[DFT-PBEsol] CaRu2S4O2 (space group C2) (remark: doubtful: the cell and its end members may not have kept one structure): energy relative to the composition-weighted average of CaRu₂O₆ and CaRu₂S₆ in their P-31m forms = 116.8 meV atom⁻¹